DFT results

LuO₄W (P2/c, monoclinic), (010) in-plane biaxial strain of +0.8%; r2SCAN; cell length a 5.090 Å; lattice parameter b 5.447 Å; cell parameter along the c axis 5.183 Å; volumetric mass density 9.866 g/cm^3; average distance from each atom to its closest neighbor 1.959 Å; shortest Lu–neighbor distance in the first coordination shell 2.235 Å
A15 PtTa₃; r2SCAN; cell length a 5.164 Å; volumetric mass density 17.80 g/cm^3; average distance from each atom to its closest neighbor 2.658 Å; mean nearest-neighbour (NN) distance of platinum for a coordination number of 12 2.887 Å
ordered Ga₀.₈Al₀.₂P₀.₄As₀.₆ (R3m, rhombohedral); r2SCAN; cell length a 3.948 Å; cell parameter along the c axis 48.37 Å; volumetric mass density 4.521 g/cm^3; average distance from each atom to its closest neighbor 2.399 Å
Al₂BGaN₄ (I4̄, tetragonal); PBEsol; cell length a 4.234 Å; cell parameter along the c axis 8.376 Å; volumetric mass density 4.214 g/cm^3; average distance from each atom to its closest neighbor 1.726 Å; shortest B–neighbor distance in the first coordination shell 1.616 Å; distance from boron to the furthest atom in its first coordination sphere 1.616 Å
SrCa2F6 (P-31m), -0.8% biaxial strain in the (0001) plane; HSE06; cell length a 5.903 Å; cell parameter along the c axis 5.082 Å; volumetric mass density 3.051 g/cm^3; average distance from each atom to its closest neighbor 2.279 Å; shortest F–neighbor distance in the first coordination shell 2.257 Å; distance from fluorine to the furthest atom in its first coordination sphere 2.454 Å
Ga₂SeTe₂ (Cm, monoclinic); r2SCAN; cell length a 7.270 Å; lattice parameter b 12.22 Å; cell parameter along the c axis 4.146 Å; volumetric mass density 5.199 g/cm^3; average distance from each atom to its closest neighbor 2.473 Å; mean nearest-neighbour (NN) distance of tellurium for a coordination number of 3 2.664 Å
Ta2CoAl3 (R-3m), at 5 GPa; r2SCAN; cell length a 5.017 Å; cell parameter along the c axis 11.70 Å; volumetric mass density 9.806 g/cm^3; average distance from each atom to its closest neighbor 2.571 Å; shortest Ta–neighbor distance in the first coordination shell 2.856 Å; distance from tantalum to the furthest atom in its first coordination sphere 3.073 Å
B₂BaMgO₅ (C2, monoclinic), (100) in-plane biaxial strain of -1%; HSE06; cell length a 6.414 Å; lattice parameter b 9.131 Å; cell parameter along the c axis 4.068 Å; volumetric mass density 3.700 g/cm^3; average distance from each atom to its closest neighbor 1.576 Å; shortest Ba–neighbor distance in the first coordination shell 2.707 Å
GaO (Imm2, orthorhombic), -0.5% [010] uniaxial strain; r2SCAN; cell length a 3.083 Å; lattice parameter b 8.110 Å; cell parameter along the c axis 4.878 Å; volumetric mass density 4.669 g/cm^3; average distance from each atom to its closest neighbor 1.891 Å; shortest O–neighbor distance in the first coordination shell 1.891 Å
Ag3SeO4F (P-43m); r2SCAN; cell length a 5.101 Å; volumetric mass density 6.075 g/cm^3; average distance from each atom to its closest neighbor 2.020 Å
Mo₄NbSi (Amm2, orthorhombic), +1% [001] uniaxial strain; r2SCAN; cell length a 3.226 Å; lattice parameter b 4.319 Å; cell parameter along the c axis 13.31 Å; volumetric mass density 9.040 g/cm^3; average distance from each atom to its closest neighbor 2.687 Å; shortest Si–neighbor distance in the first coordination shell 2.697 Å
BN (Fmm2); r2SCAN+rVV10; cell length a 2.502 Å; cell parameter along the c axis 4.327 Å; volumetric mass density 2.312 g/cm^3; average distance from each atom to its closest neighbor 1.443 Å; shortest N–neighbor distance in the first coordination shell 1.443 Å; distance from nitrogen to the furthest atom in its first coordination sphere 1.444 Å; vs measured: BN (phase not stated): density = 2.3 g/cm³ (ceramic, 298 K)